Simulation summary

- the reaction Rh(EtCp)(cod)* → Rh(EtCp)* + cod* on Rh(211) precovered with 7.9 O per nm², 1.78 nm² cell, cod: 1,5-cyclooctadiene: r²SCAN+rVV10//rev-vdW-DF2 (remark: the same calculation in rev-vdW-DF2 missed its lab check on clean surfaces' barriers; the layer rearranges into a higher form than its reference, and a lower one may exist; DFT didn't follow the whole path; the slab's lower magnetic state isn't used) forward activation barrier from the adsorbed reactant 1.46 eV, apparent activation energy relative to the gas-phase reactant -0.42 eV
- Si2Cl6* → SiCl2SiCl3* + Cl* on Ni/Si-terminated NiSi(111) with 6.9 preadsorbed CO per nm², surface cell area 1.16 nm²: r²SCAN+rVV10//rev-vdW-DF2 (remark: the same calculation in rev-vdW-DF2 missed its lab check on clean surfaces' barriers; the surface itself rearranges; the barrier may be too low, as DFT didn't follow the whole path) forward activation barrier from the adsorbed reactant 1.62 eV, apparent activation energy relative to the gas-phase reactant 0.99 eV